First-principles data

Crystal; Symmetry; Functional; Remark; Formation energy per atom [eV/atom]
Sc2ZrZnN; P4/mmm; PET-OMat-S (machine-learned potential); -; -0.96
V4Mo3W; Fmmm; r²SCAN+SOC; -; -0.09
CrP4; Immm; DFT (r2SCAN); doubtful: it relaxed to a cell whose proportions differ from the given one's by over 8%; 0.06
Ba3SrZn2As2Sb2; Pm; DFT (r2SCAN); -; -1.08
Ca5MgSSe5; Cm; PET-OMat-S+D3(BJ) (machine-learned potential); -; -1.98
Hg2SiGePAs3; P1; MS0; doubtful: it includes the strain energy of another functional's geometry; -0.03
CsMgAuS2; Cmme; r²SCAN+SOC; -; -1.23
SrTaPt; P4/nmm; SevenNet-l3i5 (machine-learned potential); doubtful: it relaxed to a cell whose proportions differ from the given one's by over 8%; -0.42
Zr2MoPt; Fm-3m; hybrid DFT (HSE06); -; -0.64
PbSiO4; P222_1; MS1; -; -1.66
V4B2SnGe; P-6m2; DFT (r2SCAN); -; -0.34
Mg4Mn4SnSi2Ge; I4mm; DFT (LDA); -; -0.14
CdZnSe2; Pmc2_1; DFT-PBEsol; -; -0.61
In2Al5P3As4; R3m; hybrid DFT (HSE06); doubtful: it includes the strain energy of another functional's geometry; -0.55
CuGeAsTe; R3m; PET-MAD-S 1.6 (machine-learned potential); -; -0.05
Cu2Sn2AsBiSb2; C2; PET-MAD-S 1.6 (machine-learned potential); -; 0.08